Computed values

## 4H-SiC [P6$_{3}$mc], Re$_{\mathrm{Si}}$, 4H polytype, charge 0, spin 1/2, on the hexagonal site of Si, about Cs symmetry, nucleus: Si with 4 C at 1.88 to 1.90 Å, 3.1 Å from the atom with the most spin, mean of 2 alike
hybrid DFT (HSE06) results
remark: a mean over unlike nuclei or directions
spin density integrated over the atom's Voronoi cell: 0.019 electrons
integrated s spin density inside the atomic PAW sphere: 0.005 electrons
p contribution to the site's PAW-sphere spin magnetisation: 0.011 electrons
N$_{d}$↑ − N$_{d}$↓ in the atom's PAW sphere: 0.001 electrons

## cation-codoped polar orthorhombic HfO$_{2}$ containing Mg (3.12% of cation sites) and W (3.12% of cation sites), stress-free, one quasi-random Hf30MgWO64 cell
r2SCAN+rVV10 results
effective number of nearest neighbors of O: 3.4
mean O bond length: 2.119 Å

## adsorbed NH$_{2}$NH on Mo(321) (cyclopentadienyl precoverage 2.4 nm⁻²), 1.67 nm² cell
optB88-vdW//rev-vdW-DF2 results
remark: the same calculation in rev-vdW-DF2 missed its lab check on clean surfaces; the layer has a lower arrangement that the search missed; the clean surface's cell may differ in width
adsorption energy difference from the bare surface (positive if weaker): 0.56 eV

## I-adsorbed Si(111) (θ = 11.7 I/nm², clean starting surface: 2×2 with adatoms and rest atoms), removal of one surface atom as SiI4(g), 1.53 nm² cell
RPBE//r2SCAN+rVV10 results
remark: not checked against measurements; a rebuilt layer, which a real surface needn't reach; an upper bound
lowest removal energy found among the sites, with any ligands supplied by the surface: -0.41 eV

## wz-ZnO with a cation-site Co concentration of 25%, stress-free, one quasi-random Zn36Co12O48 cell, single domain
hybrid DFT (HSE06) results
remark: the same calculation in r2SCAN+rVV10 missed its lab check; an electronic state is unsure
piezo coefficient d33: 9.6 pm/V
piezo coefficient d31: -4.6 pm/V
piezo coefficient d15: -9.8 pm/V
d33,f piezo coefficient of a clamped thin film (c-axis direction): 5.06 pm/V

## wet-etch step in which aqueous HF$_{2}$⁻ breaks the Si-Ge bond of the SiGe cluster model Si(GeH$_{3}$)(OH)$_{2}$-GeH$_{3}$, 6 further explicit waters, etchant at 1 mol/L, associative path
r2SCAN-D4/SMD//B3LYP-D4 results
remark: this method missed its lab check
complexation free energy at 25 °C (reactant complex minus separated reactants): 10.4 kJ mol⁻¹
Gibbs free energy change at 25 °C from the separated reactants to transition state 1 (Si-F bond-forming step): 47.7 kJ mol⁻¹
free-energy difference at 25 °C (first intermediate, an adduct, minus separated reactants): 26.3 kJ mol⁻¹
G$_{rel}$(TS2) at 25 °C (Si–Ge bond rupture, isolated reactants = 0): 38.3 kJ mol⁻¹
G(INT2) − G(separated reactants) at 25 °C (bond broken, new group on the center): 10.3 kJ mol⁻¹
Gibbs free energy of TS3 (H transfer) relative to the separated reactants at 25 °C: 8.5 kJ mol⁻¹

## S-site Si in free-standing 1T-ZrS$_{2}$ single layer
r2SCAN+rVV10 results
remark: a carrier spreads over the cell; such values missed their lab check
trap level E$_{t}$ − E$_{v}$ (0/2-): 1.60 eV
trap depth E$_{c}$ − E$_{t}$ (0/2-): -0.07 eV
vacuum-aligned ε(0/-2): -5.20 eV

## SiH$_{3}$(ads) on Mo$_{3}$Si(110) with Si termination and a precoverage of 8.9 Si/nm², 1.35 nm² cell
rev-vdW-DF2 results
Bader charge on the adsorbate (net): 0.19 e
work function change upon adsorption, ΔΦ: -0.18 eV
highest harmonic vibrational frequency of the adsorbate: 2161 cm^-1

## amorphous 10:1:1 indium-gallium-zinc oxide, O atom (bonded to 4 In; 3.93 Å from the defect) at an O vacancy with one H 3.1 Å away (charge -1; as H on metal; the missing O was bonded to 4 In; the metals nearest to the vacant site are In at 1.7 Å, In at 1.9 Å, In at 2.2 Å, In at 3.1 Å and In at 3.7 Å)
LAK on r2SCAN geometries results
remark: such values missed their lab check; a learned potential made the glass; it may ionize in a larger cell; metals trap two of the electrons, and in HSE06 such forms are almost never as stable as charge +1
¹⁷O quadrupolar coupling constant C_Q: 1.62 MHz

## substitutional S on an Si site at the coincidence interface between tetragonal MoSi$_{2}$(110) and TiN(001), substituting on the most compressed Si site, one solute atom per 1.06 nm², matched at 6:12 surface cells, rotated by 1.7°, TiN strained by 2.7% and -3.8%
DFT (r2SCAN) results
remark: not checked against measurements; an idealized interface, with no sites tried inside the TiN
E$_{seg}$ relative to a substitutional site in bulk MoSi$_{2}$ (negative if bound): -0.41 eV

## Ru [P63/mmc], Cu-F pair (Cu on Ru's site and F off-centre on a vacant Ru site), 96-site supercell
DFT (r2SCAN) results
remark: not checked against measurements; may include binding to the vacancy beside F; only an order of magnitude, with no vibrational entropy
log₁₀ K$_{eq}$ for the pairing reaction X + Y ⇌ XY at 100 °C (dilute limit, concentrations normalized per host atom): 7.4
log₁₀ K$_{eq}$ for the pairing reaction X + Y ⇌ XY at 400 °C (dilute limit, concentrations normalized per host atom): 4.3

## a-SiO$_{2}$ slab with a surface OH concentration of 4.1 per nm², reaction O-H* + O-Ga(OH)2* → (O)2Ga(OH)* + H2O (condensation; following O-H* + GaMe3 → O-GaMe2* + CH4 and then O-GaMe2* + H2O → O-GaMe(OH)* + CH4 and then O-GaMe(OH)* + H2O → O-Ga(OH)2* + CH4; the grafted Ga is bonded to one O and one OH of the surface), 1.45 nm² cell
RPBE//r2SCAN+rVV10 results
remark: not checked against measurements; one patch of a glass that a learned potential made
activation energy: 0.48 eV
transition-state energy relative to the adsorbed products: 0.67 eV
overall energy barrier including desorption (largest rise from any state to a subsequent one): 0.78 eV

## Cl in place of Co at the CoSi(001) (B20)/Ta(110) (bcc) coincidence interface, most stable site, one solute atom per 1.15 nm², matched at 6:15 surface cells, rotated by 1°, Ta strained by 2.7% and -3.2%
DFT (r2SCAN) results
remark: an idealized interface, with no sites tried inside the Ta; r2SCAN probably overstates its magnetism; the host has moments that may be an artifact; the interface was relaxed in a higher electronic state
shortest Cl-Co distance from the solute: 2.24 Å
shortest Cl-Ta distance from the solute: 2.37 Å
shortest Cl-Si distance from the solute: 2.64 Å
QTAIM charge of the Cl solute: -0.95 e
Voronoi volume of the Cl solute: 14.4 Å³

## the aqueous cleavage of the Si-N bond of SiF3-N(SiH3)2 (a cluster model of silicon nitride) by F⁻, 2 further explicit waters, etchant at 1 mol/L, associative path
ωB97M-V/SMD//B3LYP-D4 results
remark: this method missed its lab check; no saddle was found, so a constrained structure stands in for it
Gibbs free energy change at 25 °C from the separated reactants to transition state 1 (Si-F bond-forming step): 30.7 kJ mol⁻¹

## amorphous Ga$_{2}$O$_{3}$, Ga atom (bonded to 4 O at 1.83 to 1.96 Å), defect-free, quenched sample 5
r2SCAN with semicore states results
remark: such values missed their lab check; a learned potential made the glass
gallium-71 quadrupolar coupling C_Q: 24.1 MHz

## tetragonal TaAl$_{3}$ [I4/mmm], D022 structure, under a constant hydrostatic tension of 2 GPa, in tension along [100], other stresses relaxed, stress and strain counted from the hydrostatic state
RPBE results
remark: past the first instability in r2SCAN
true axial stress σ$_{t}$ under 13.8% tensile strain: 18.3 GPa
true axial stress σ$_{t}$ under 14.4% tensile strain: 18.2 GPa
true axial stress σ$_{t}$ under 15% tensile strain: 17.4 GPa

## initially clean Cu(111) surface with Cl at a coverage of 9.1 × 10¹⁴ cm⁻², recoil ejection of Cl from the surface, kick along the outward normal to the Cl atom, which has 3 Cl-Cu bonds to the surface and is outermost, 0.66 nm² cell at 0 K
DFT (r2SCAN) results
remark: this method missed its lab check on differences between elements' cohesive energies
neutral Cl removal energy at frozen geometry: 2.66 eV

## amorphous 1:3:2 indium-gallium-zinc oxide, O atom (bonded to 1 Ga and 2 Zn; 2.77 Å from the defect) at an O vacancy holding two H (charge 0; as two H on metals; the missing O was bonded to 2 Ga and 2 Zn; nearest metals Zn at 1.9 Å, Ga at 2.0 Å, Ga at 2.1 Å, Zn at 2.4 Å and Zn at 3.4 Å)
LAK on r2SCAN geometries results
remark: such values missed their lab check; a learned potential made the glass
¹⁷O quadrupolar coupling constant C_Q: 3.93 MHz

## bare Ir(111), reaction Hf(NMe2)4 → Hf(NMe2)3* + NMe2* (dissociative adsorption), 1.02 nm² cell
rev-vdW-DF2//r2SCAN+rVV10 results
remark: r2SCAN+rVV10 missed its lab check on barriers; a higher saddle may lie on the way; crowded by its periodic images; the saddle covers only a later part of the step; the saddle covers only part of the step
activation energy for the back reaction: 0.18 eV

## amorphous Al$_{2}$O$_{3}$ bearing 7.2 OH groups per square nanometer, C atom (in C12H33N4Zr; bonded to 3 H and C; C-C 1.51 Å) of reacted Zr(NEtMe)4 (turned into C12H33N4Zr (with H from the slab, on O)), coverage 0.45 per nm²
PBEsol ΔSCF on r2SCAN+rVV10 geometries results
remark: not checked against measurements; one small patch, and a learned potential made the glass; the surface is metastable, as it has a lower form; other products may be lower
C 1s XPS binding-energy shift relative to C bonded to 3 H and C in gaseous tetrakis(ethylmethylamido)zirconium (TEMAZ): 0.35 eV

## substitutional O on the N site at the Σ5 (210)/[001] STGB of rock-salt TiN, substituting for N 1.0 Å from the boundary plane, one solute atom per 0.80 nm²
DFT (r2SCAN) results
remark: not checked against measurements
E$_{seg}$ relative to a substitutional site in bulk TiN (negative if bound): -0.30 eV

## the aqueous cleavage of the Si-N bond of Si(NH2)2F-NHSiH3 (a cluster model of silicon nitride) by OH⁻, 6 further explicit waters, etchant at 1 mol/L, an alternative to the lowest path found, associative path
r2SCAN-D4/SMD//B3LYP-D4 results
remark: this method missed its lab check; ωB97M-V's Si-N barriers are far below those from measured etch rates
maximum Gibbs energy rise from the reactants or any minimum to a later transition state at 25 °C: 43.6 kJ mol⁻¹

## orthorhombic MoN [Pnma], He$_{\mathrm{i}}$ diffusion, in the slowest direction, along [001]
r2SCAN+rVV10 + harmonic transition-state theory on rescaled r2SCAN geometries and vibrations results
remark: not checked against measurements; most of the impurity would be trapped at vacancies, so a measured diffusivity would be lower
log₁₀ D (D in m²/s) at 100 °C: -29.5
log₁₀ D (D in m²/s) at 400 °C: -19.0
log₁₀ D (D in m²/s) at 800 °C: -14.2
activation energy for diffusion from the Arrhenius slope at 400 °C: 1.74 eV
log10 of the diffusion pre-exponential factor D$_{0}$ (m²/s) at 400 °C: -6.0

## a-InGaO (In:Ga = 3:1), O atom (neighbours In at 2.09 Å (which has 5 O), In at 2.14 Å (6 O), In at 2.20 Å (6 O), In at 2.31 Å (6 O)), defect-free, quenched sample 8, 1 eV broadening, energy scale calibrated to ZnO's measured peak
r2SCAN with a full core hole results
remark: such values missed their lab check; a learned potential made the glass
oxygen K-edge XAS onset (0.25 Mb cross-section threshold): 531.76 eV
normalized first moment of the O K-edge XAS spectrum over 528–548 eV: 538.19 eV
position of the 1st of 2 absorption peaks at the O K edge: 533.5 eV
energy of the 2nd of 2 peaks in the O K-edge XANES: 539.1 eV

## amorphous HfO2 on amorphous InGaZn4O7, added N atom (bonded to 1 O at 1.51 Å, 1 Ga at 1.93 Å, 1 Zn at 2.14 Å and 1 Hf at 2.34 Å; 0.2 Å into the amorphous HfO2 from the interface) at an O vacancy with added N (charge +1; 0.2 Å into the amorphous HfO2 from the interface) in a stack
hybrid DFT (HSE06) results
remark: one small model of the interface
ground-state N partial charge from intrinsic atomic orbitals: -0.73 e

## hydroxylated rutile SnO2(110), with 4.7 terminal OH and 4.7 bridging OH per nm², ordered monolayer of the aminosilane C8H21NSi (O-H* + R-SiMe2(NMe2) → O-SiMe2R* + HNMe2, R = butyl), 3.11 molecules per nm², 2 per cell
rev-vdW-DF2 results
remark: not checked against measurements; sensitive to the slab's thickness
per-molecule reaction energy ΔE$_{r}$ (from the uncoated surface and gaseous reactant, ΔE$_{r}$ < 0 favorable): -0.53 eV
grafting energy per unit area from the vapour onto the ungrafted surface (negative = favourable): -1.6 eV/nm²

## breaking of the Si-O bond of Si(OH)$_{2}$F-OH by the OH⁻ anion in aqueous medium, 3 further explicit waters, etchant at 1 mol/L, associative path
ωB97M-V/SMD//B3LYP-D4 results
remark: this method missed its lab check
maximum Gibbs energy rise from the reactants or any minimum to a later transition state at 25 °C: 49.6 kJ mol⁻¹
per-bond log10 TST rate (rate in s⁻¹) for 1 M etchant at T = 25 °C: 4.1
log_10 of the per-bond second-order Eyring rate constant (M⁻¹ s⁻¹) at 25 °C in the dilute limit: 8.5

## hydrogenated amorphous silicon carbide (SiC:H) with 42% H (modelled as Si40C44H60), reaction Si-H + H2S → Si-SH + H2 of one molecule with one Si-H bond, at one 1.51 Å bond picked as typical, with the attacked Si bonded to 1 H and 3 C, and the leaving H to 1 Si
r2SCAN on r2SCAN+rVV10 geometries results
remark: the same calculation in r2SCAN+rVV10 missed its lab check on reaction energies; the glass is a bond-switching model
reaction energy ΔE (from the isolated molecule and bare glass, byproduct released as gas, negative if favorable): 0.81 eV

## atomic H adsorbed on Al-terminated RuAl(100) precovered with 5.6 Cl per nm², 1.07 nm² cell
rev-vdW-DF2 results
remark: this method missed its lab check on clean surfaces; the search may have missed a lower arrangement of the layer
formation energy referenced to gas-phase H$_{2}$: -0.34 eV
adsorption energy difference from the bare surface (positive if weaker): -0.15 eV

## ferroelectric LiTaO3 [R3c], Pt on Ta's site
DFT (r2SCAN) results
Q$_{Bader}$(Pt), q = -3: 1.06 e

## a-Al$_{2}$O$_{3}$ on a-InGaZnO$_{4}$, Zn atom (bonded to 4 O at 1.97 to 2.03 Å; 1.9 Å from the defect's centre; 4.1 Å into the amorphous InGaZnO4 from the interface) at an O vacancy (charge +2; 3.9 Å into the amorphous InGaZnO4 from the interface) in a stack
r2SCAN ΔSCF on HSE06 geometries results
remark: atoms' shifts narrowly missed their lab check; one small model of the interface; includes a wider rearrangement of the stack; an unsure alignment
Zn 2p binding energy shift relative to the average inside the defect-free amorphous InGaZnO$_{4}$: 0.58 eV

## bare Pt(111) surface, ordered monolayer of the alcohol C12H26O (R-OH → RO* + ½ H2, R = dodecyl)
optB88-vdW on rev-vdW-DF2 geometries results
remark: not checked against measurements; a small difference, which magnifies errors
reaction energy ΔE$_{r}$ per molecule inserted into the monolayer (from 3.75 to 4.28 molecules/nm², negative if downhill): -0.5 eV
reaction energy ΔE$_{r}$ per molecule inserted into the monolayer (from 4.28 to 5.00 molecules/nm², negative if downhill): -0.9 eV